First-principles data

Calculations on the gas-phase reaction GeH$_{2}$I$_{2}$ + HI → GeHI$_{3}$ + H$_{2}$ with ωB97X-D3(BJ) yield a Ge-I distance (new bond in the first product) of 2.47 Å, a Ge-I Mayer bond order (new bond in the first product) of 1.08, a Hirshfeld charge on the Ge in the first product of 0.24 e, a H-H distance (new bond in the second product) of 0.76 Å and a H-H Mayer bond order (new bond in the second product) of 1.00.